AuCuPd$_{2}$ (#156) was studied in WC, where its N(E) within ~0.2 eV of E$_{F}$ equals 0.753 states/eV per atom and its average v$_{F}$ equals 4.226 10⁵ m/s.
Within AM05, Ti$_{2}$CAs (#166) is found to have a N(E) within ~0.2 eV of E$_{F}$ of 0.771 states/eV per atom and an average v$_{F}$ of 3.057 10⁵ m/s.
Within PBEsol, ZnBa (#221) is found to have a ΔH$_{f}$ of -0.1 eV per atom.
NaCl-type SrSe was studied in PBEsol, where its ω$_{max}$(Γ) of the simulation cell equals 149.0 cm⁻¹.
Within LDA, CuAu-ordered InGaP2 (P-4m2) is found to have a V/N of 22 Å^3/atom.
Within r²SCAN, NaCl-type SnAs (+2% uniaxial strain along [001], other dimensions held) is found to have a N(E) within ~0.2 eV of E$_{F}$ of 0.313 states/eV per atom, an average v$_{F}$ of 14.89 10⁵ m/s, a free-carrier plasma energy averaged over all directions of 8.693 eV, an in-plane Drude plasma frequency of 8.790 eV, a c-axis unscreened plasma energy of 8.495 eV and a direction-averaged ρλ of 9.687 10⁻¹⁶ Ω m².
Within WC, SrZn2As2 (P-3m1) is found to have a theoretical direct gap E$_{g}$,dir of 0.295 eV.
GaAg$_{2}$Sc (#225) was studied in PBEsol (remark: without LO-TO splitting), where its maximum zone-center phonon frequency (no LO-TO splitting) equals 219 cm⁻¹.